First-principles data

hydroxylated α-Al2O3(0001), with 15.3 bridging OH per nm², reaction O-H* + Si3H8 → O-SiH2(SiH3)* + SiH4 (first ligand exchange), 1.37 nm² cell | transition-state theory on rev-vdW-DF2//r²SCAN+rVV10 (remark: r2SCAN+rVV10 missed its lab check on barriers) | log10 of the rate constant of crossing the barrier in s⁻¹ (from the adsorbed state, 300 °C) -0.4 | log10 of the rate constant of crossing the barrier in s⁻¹ (from the adsorbed state, 400 °C) 1.4
OH/H2O-terminated AlN(0001) (3:1, one ligand on every top Al) after HCl adsorption at 8.0 nm⁻², A = 1.00 nm² per surface cell | r²SCAN+rVV10 (remark: a rebuilt layer, which a real surface needn't reach; the polar slab has an unscreened field; the starting surface has a lower form) | mean Bader charge before the modification (surface Al bonded to 1 Cl of the added atoms) 2.52 e | mean Bader charge after the modification (surface Al bonded to 1 Cl of the added atoms) 2.50 e | mean length of the intact back bonds to N before the modification (surface Al bonded to 1 Cl of the added atoms) 1.884 Å | mean length of the intact back bonds to N after the modification (surface Al bonded to 1 Cl of the added atoms) 1.880 Å